crystal; symmetry; theory; mean atomic volume [Å^3/atom]
TiFeSb; F-43m; MACE-MPA-0 (machine-learned potential); 17.4